Calculated properties

## gaseous c-C4F6, name: hexafluorocyclobutene
ωB97M-V without VV10//ωB97X-D3(BJ) results
dipole moment: 1.42 D
mean static electronic polarizability: 7.47 Å³

## gaseous [Hf(NMe2)4]2
PBE0-D3(BJ) results
dipole moment: 1.18 D
HOMO energy: -5.37 eV
calculated HOMO-LUMO gap: 4.97 eV
zero-point energy: 1720.8 kJ/mol
standard entropy at 298 K: 980 J/(mol K)
harmonic wavenumber of the strongest infrared band: 2956 cm-1

## gaseous Ga(thd), thd: 2,2,6,6-tetramethyl-3,5-heptanedionato
PBE0-D3(BJ) results
dipole moment: 2.86 D
HOMO energy: -6.45 eV
calculated HOMO-LUMO gap: 5.06 eV
zero-point energy: 740.2 kJ/mol
standard entropy at 298 K: 532 J/(mol K)
harmonic wavenumber of the strongest infrared band: 1573 cm-1

## gaseous Sc(thd)3, thd: 2,2,6,6-tetramethyl-3,5-heptanedionato
PBE0-D3(BJ) results
dipole moment: 1.19 D
HOMO energy: -6.47 eV
calculated HOMO-LUMO gap: 5.12 eV
zero-point energy: 2224.3 kJ/mol
standard entropy at 298 K: 1112 J/(mol K)
harmonic wavenumber of the strongest infrared band: 1630 cm-1

## gaseous Zr(cyclo[NSiH2NHSiH2])(N(CH3)2)3
ωB97X-D3(BJ) results
dipole moment: 0.96 D

## gaseous [Hf(SH)4]2
PBE0-D3(BJ) results
dipole moment: 2.33 D
HOMO energy: -7.50 eV
calculated HOMO-LUMO gap: 4.67 eV
zero-point energy: 195.5 kJ/mol
standard entropy at 298 K: 656 J/(mol K)
harmonic wavenumber of the strongest infrared band: 326 cm-1

## isolated system of one neutral rubidium atom and one neutral xenon atom, lowest electronic state found, positive when Xe carries the partial positive charge
scalar-relativistic r2SCAN results
dipole moment (0.3 Å apart): -3.41 D
dipole moment (0.35 Å apart): -3.99 D
dipole moment (0.4 Å apart): 1.86 D
dipole moment (0.45 Å apart): 0.71 D
dipole moment (0.5 Å apart): -2.03 D
dipole moment (0.6 Å apart): -1.95 D

## gaseous HfCl(NH3), name: amminechlorohafnium
ωB97M-V without VV10//ωB97X-D3(BJ) results
dipole moment: 7.56 D